DFT results

crystal, space group, case, theory, remark, result
HfGaAl2, P4/mmm, -, PBEsol, doubtful, Fermi-surface average of v_F 7.418 10⁵ m/s
Y2NiIn, P4/mmm, -, LDA, doubtful, Fermi-surface average of v_F 4.104 10⁵ m/s
Zn3Si, Cmmm, cell parameters taken from Cu3Si, r2SCAN+SOC, doubtful, Fermi-surface average of v_F 14.02 10⁵ m/s
ZrIr2Li, P4/mmm, on the lattice of ZrIr2Zn, vdW-DF3-opt1, doubtful, Fermi-surface average of v_F 4.546 10⁵ m/s
LaHfPd2, P4/mmm, -, PBEsol, doubtful, Fermi-surface average of v_F 3.986 10⁵ m/s
IrCu3, Pmm2, -, HSE06, doubtful, Fermi-surface average of v_F 4.544 10⁵ m/s
TiSi, P4/mmm, on the lattice of TiAl, MS2, doubtful, Fermi-surface average of v_F 4.243 10⁵ m/s
BaCuGe2, R-3m, on the lattice of BaPdGe2, PBEsol, -, "Fermi-surface average of v_F 5.625 10⁵ m/s; direction-averaged ω_p 4.297 eV; ħω_p,ab 4.707 eV; free-carrier plasma energy in the c direction 3.329 eV; direction-averaged ρλ 15.74 10⁻¹⁶ Ω m²; product of resistivity and electron mean free path in the ab plane 13.43 10⁻¹⁶ Ω m²"
MgYPdRh, F-43m, -, WC, -, Fermi-surface average of v_F 4.619 10⁵ m/s
InSnSb2, R-3m, -, LDA, -, Fermi-surface average of v_F 9.713 10⁵ m/s
LaCu, P63/mmc, on the lattice of LaIr, MS-PBEl, doubtful, Fermi-surface average of v_F 2.711 10⁵ m/s
CaYAgZn, F-43m, -, PBEsol, doubtful, Fermi-surface average of v_F 4.572 10⁵ m/s
K2SrIn, P4/mmm, -, HSE06, doubtful, Fermi-surface average of v_F 3.453 10⁵ m/s
L12 Pt3Cu, Pm-3m, -, LDA, doubtful, Fermi-surface average of v_F 4.035 10⁵ m/s
AuZn, P-6m2, cell parameters taken from AuAl, rev-vdW-DF2, doubtful, Fermi-surface average of v_F 9.711 10⁵ m/s
ordered YTe0.5Se0.5, R3m, "ε_[11-20] = +1.5%, uniaxial", BEEF-vdW, doubtful, Fermi-surface average of v_F 2.674 10⁵ m/s